First-principles data

Q: What does r2SCAN + one-dimensional multiphonon theory with HSE06 coupling give for Os on the Zr site in monoclinic ZrO2 [P2_1/c] (total magnetic moment 0 μB for q = -2 and 1 μB for q = -3, metastable configuration at q = -2) (remark: a lower electronic state was found; one charge is never the lowest (negative U); such values missed their lab check badly, and real capture can be far faster)?
A: The direct multiphonon capture cross-section at 300 K (electron capture at charge -2) is 1.6e-19 cm².

Task: estimate the DD-r2SCAN + one-dimensional multiphonon theory with HSE06 coupling result for Se on the O site in InGaZnO4 [P2/m] (cations ordered, O site, first shell of 2 Ga + 2 Zn with mean distance 2.03 Å, m_tot = 1 μB at q = +1 and 0 μB at q = 0, metastable (not lowest-energy) state at q = 0) (remark: one charge is never the lowest (negative U); depends on where the coupling is taken; such values missed their lab check badly, and real capture can be far faster).
Answer: direct multiphonon capture cross-section at 300 K (hole capture at charge 0) 1.5e-18 cm²

Task: estimate the HSE06 + one-dimensional multiphonon theory result for the Ir interstitial in monoclinic HfO2 [P2_1/c] (total spin moment of 1 μB in the +4 charge state and 0 μB in the +3 charge state) (remark: an unsure charge correction; the host also self-traps holes; the repulsion is overstated; such values missed their lab check badly, and real capture can be far faster).
Answer: direct multiphonon capture cross-section at 300 K (hole capture at charge +3) 5e-22 cm², direct multiphonon capture cross-section at 150 K (hole capture at charge +3) 4e-24 cm², direct multiphonon capture cross-section at 450 K (hole capture at charge +3) 4.5e-21 cm², direct multiphonon capture coefficient at 300 K (hole capture at charge +3) 3.3e-15 cm³/s and activation energy of the capture cross-section near 300 K (hole capture at charge +3) 0.15 eV

Task: estimate the DD-r2SCAN + one-dimensional multiphonon theory with HSE06 coupling result for a lattice vacancy complexed with the F interstitial in Ge (total spin moment of 0 μB in the +1 charge state and 1 μB in the 0 charge state) (remark: the carrier changes its orbital on the way; such values missed their lab check badly, and real capture can be far faster).
Answer: direct multiphonon capture cross-section at 300 K (hole capture at charge 0) 4.4e-15 cm²

Task: estimate the HSE06 + one-dimensional multiphonon theory result for the C interstitial in β-Si3N4 (total magnetic moment 1 μB for q = -1 and 0 μB for q = -2, metastable configuration at q = -1) (remark: from an extrapolated curve; other routes probably dominate; near or past the s-wave limit, so it only shows fast capture; depends on where the coupling is taken; such values missed their lab check badly, and real capture can be far faster).
Answer: direct multiphonon capture cross-section at 300 K (hole capture at charge -2) 1.4e-16 cm², direct multiphonon capture cross-section at 150 K (hole capture at charge -2) 1.3e-16 cm², direct multiphonon capture cross-section at 450 K (hole capture at charge -2) 2.5e-16 cm², direct multiphonon capture coefficient at 300 K (hole capture at charge -2) 1.6e-09 cm³/s and activation energy of the capture cross-section near 300 K (hole capture at charge -2) 0.02 eV

Task: estimate the DD-r2SCAN + one-dimensional multiphonon theory with HSE06 coupling result for Y on the Al site complexed with an Al monovacancy in AlN (total magnetic moment 2 μB for q = -1 and 1 μB for q = -2, metastable configuration at q = -1) (remark: the carrier changes its orbital on the way; from an extrapolated curve; other routes probably dominate; such values missed their lab check badly, and real capture can be far faster).
Answer: direct multiphonon capture cross-section at 300 K (hole capture at charge -2) 6.8e-22 cm²

Q: What does HISS + one-dimensional multiphonon theory with HSE06 coupling give for P on Si's site next to interstitial H in 4H-SiC [P63mc] (on the hexagonal site of Si, net spin 1 μB at charge +1 and 0 μB at charge 0, in a metastable form at charge 0) (remark: one charge is never the lowest (negative U); from an extrapolated curve; other routes probably dominate; such values missed their lab check badly, and real capture can be far faster)?
A: The direct multiphonon capture cross-section at 300 K (electron capture at charge +1) is 2.1e-21 cm².

Task: estimate the DD-r2SCAN + one-dimensional multiphonon theory with HSE06 coupling result for Fe on Al's site in alpha-Al2O3 [R-3c] (net spin 3 μB at charge +2 and 2 μB at charge +1) (remark: such values missed their lab check badly, and real capture can be far faster).
Answer: direct multiphonon capture cross-section at 300 K (hole capture at charge +1) 5.9e-20 cm²

Task: estimate the HSE06 + one-dimensional multiphonon theory result for Ag on Zn's site in wurtzite ZnO [P63mc] (net spin 1 μB at charge 0 and 0 μB at charge -1) (remark: from an extrapolated curve; near or past the s-wave limit, so it only shows fast capture; depends on where the coupling is taken; such values missed their lab check badly, and real capture can be far faster).
Answer: direct multiphonon capture cross-section at 300 K (hole capture at charge -1) 5.7e-14 cm², direct multiphonon capture cross-section at 150 K (hole capture at charge -1) 6.6e-14 cm², direct multiphonon capture cross-section at 450 K (hole capture at charge -1) 6e-14 cm², direct multiphonon capture coefficient at 300 K (hole capture at charge -1) 5.1e-07 cm³/s and activation energy of the capture cross-section near 300 K (hole capture at charge -1) 0.00 eV

Q: What does HISS + one-dimensional multiphonon theory with HSE06 coupling give for Hf on the Si site complexed with the H interstitial in alpha-quartz SiO2 (total magnetic moment 1 μB for q = 0 and 0 μB for q = -1, metastable configuration at q = 0) (remark: one charge is never the lowest (negative U); one vibration describes it poorly; other routes probably dominate; depends on where the coupling is taken; such values missed their lab check badly, and real capture can be far faster)?
A: The direct multiphonon capture cross-section at 300 K (hole capture at charge -1) is 3e-21 cm².

Task: estimate the HISS + one-dimensional multiphonon theory with HSE06 coupling result for an In monovacancy in bixbyite In2O3 [Ia-3] (In site surrounded by 6 O atoms averaging 2.19 Å away, m_tot(q = +2) = 3 μB, m_tot(q = +1) = 2 μB) (remark: the same atoms are lower as another defect; the spin is unsure; from an extrapolated curve; other routes probably dominate; such values missed their lab check badly, and real capture can be far faster).
Answer: direct multiphonon capture cross-section at 300 K (electron capture at charge +2) 4.1e-18 cm²

Q: What does HISS + one-dimensional multiphonon theory with HSE06 coupling give for Mg on the Hf site in ordered Hf0.5Zr0.5O2 [Pc] (total magnetic moment 1 μB for q = +1 and 0 μB for q = 0, metastable configuration at q = 0) (remark: the same atoms are lower as another defect; the host also self-traps holes; such values missed their lab check badly, and real capture can be far faster)?
A: The direct multiphonon capture cross-section at 300 K (hole capture at charge 0) is 8.2e-15 cm².

Q: What does r2SCAN + one-dimensional multiphonon theory with HSE06 coupling give for Ag on the Ga site in β-Ga2O3 (Ga site surrounded by 6 O atoms averaging 2.00 Å away, m_tot(q = -1) = 1 μB, m_tot(q = -2) = 0 μB) (remark: depends on where the coupling is taken; such values missed their lab check badly, and real capture can be far faster)?
A: The direct multiphonon capture cross-section at 300 K (electron capture at charge -1) is 2.3e-19 cm².

Q: What does HSE06 + one-dimensional multiphonon theory give for a vacancy of Ge in zinc-blende SiGe [F-43m] (an ordered alloy, net spin 0 μB at charge 0 and 1 μB at charge -1) (remark: the same atoms are lower as another defect; the spin is unsure; from an extrapolated curve; such values missed their lab check badly, and real capture can be far faster)?
A: The direct multiphonon capture cross-section at 300 K (electron capture at charge 0) is 2.1e-18 cm², the direct multiphonon capture cross-section at 150 K (electron capture at charge 0) is 2.7e-20 cm², the direct multiphonon capture cross-section at 450 K (electron capture at charge 0) is 1.4e-17 cm², the direct multiphonon capture coefficient at 300 K (electron capture at charge 0) is 4.2e-11 cm³/s and the activation energy of the capture cross-section near 300 K (electron capture at charge 0) is 0.14 eV.

Q: What does DD-r2SCAN + one-dimensional multiphonon theory with HSE06 coupling give for Si on the Ga site complexed with a N monovacancy in GaN (total spin moment of 0 μB in the +2 charge state and 1 μB in the +1 charge state) (remark: the pair isn't bound at some charges; such values missed their lab check badly, and real capture can be far faster)?
A: The direct multiphonon capture cross-section at 300 K (electron capture at charge +2) is 3.4e-15 cm².

Task: estimate the r2SCAN + one-dimensional multiphonon theory with HSE06 coupling result for the N interstitial in Si (total spin moment of 0 μB in the +1 charge state and 1 μB in the 0 charge state) (remark: the carrier changes its orbital on the way; such values missed their lab check badly, and real capture can be far faster).
Answer: direct multiphonon capture cross-section at 300 K (hole capture at charge 0) 1.1e-15 cm²

Task: estimate the DD-r2SCAN + one-dimensional multiphonon theory with HSE06 coupling result for Pt on the Ga site in CuAu-I ordered In0.5Ga0.5As (total spin moment of 0 μB in the +1 charge state and 1 μB in the 0 charge state) (remark: the spin is unsure; such values missed their lab check badly, and real capture can be far faster).
Answer: direct multiphonon capture cross-section at 300 K (hole capture at charge 0) 5.5e-15 cm²

Task: estimate the HSE06 + one-dimensional multiphonon theory result for Pt on the Ga site in GaAs (total spin moment of 0 μB in the -1 charge state and 1 μB in the -2 charge state) (remark: the spin is unsure; a lower electronic state was found; the carrier changes its orbital on the way; such values missed their lab check badly, and real capture can be far faster).
Answer: direct multiphonon capture cross-section at 300 K (electron capture at charge -1) 1.9e-17 cm², direct multiphonon capture cross-section at 150 K (electron capture at charge -1) 2.1e-17 cm², direct multiphonon capture cross-section at 450 K (electron capture at charge -1) 1.6e-17 cm², direct multiphonon capture coefficient at 300 K (electron capture at charge -1) 9e-10 cm³/s and activation energy of the capture cross-section near 300 K (electron capture at charge -1) -0.01 eV

Task: estimate the HISS + one-dimensional multiphonon theory with HSE06 coupling result for a Hf monovacancy in HfSiO4 [I4_1/amd] (total spin moment of 1 μB in the -3 charge state and 0 μB in the -4 charge state) (remark: one charge is never the lowest (negative U); the carrier changes its orbital on the way; from an extrapolated curve; other routes probably dominate; near or past the s-wave limit, so it only shows fast capture; such values missed their lab check badly, and real capture can be far faster).
Answer: direct multiphonon capture cross-section at 300 K (hole capture at charge -4) 2.2e-14 cm²

Task: estimate the r2SCAN + one-dimensional multiphonon theory with HSE06 coupling result for Zr on the La site in A-La2O3 (total magnetic moment 0 μB for q = +1 and 1 μB for q = 0, metastable configuration at q = +1) (remark: from an extrapolated curve; near or past the s-wave limit, so it only shows fast capture; such values missed their lab check badly, and real capture can be far faster).
Answer: direct multiphonon capture cross-section at 300 K (electron capture at charge +1) 7e-15 cm²